r2SCAN gives LaCo2PtAl5 in I4mm a volume per atom of 16.2 Å³/atom.